| formula | system | method | remark | outward dipole moment of the cell with the products adsorbed, relative to the unreacted surface [e Å] |
|---|---|---|---|---|
| fluorinated β-Ga2O3(010), with 2.9 terminal F and 8.7 bridging F per nm² | etch step HBr(g) → Br (on 1 Ga) + H (on 1 O) (HBr splitting its H-Br bond, starting over Ga and O), lateral cell size: 1.37 nm² | r2SCAN+rVV10 | the surface is metastable, as it has a lower form | 0.00 |